Task: estimate the r2SCAN result for an O atom (bonded to 3 In and 1 Zn; 3.60 Å from the defect) at interstitial H (charge +1; as a hydroxyl; nearest metals Ga at 2.3 Å, Zn at 2.5 Å, Zn at 2.5 Å, In at 2.6 Å and Zn at 2.7 Å) in am-InGaZnO4 (remark: such values missed their lab check; a learned potential made the glass).
Answer: NQCC C_Q for ¹⁷O 2.01 MHz and electric field gradient asymmetry parameter 0.22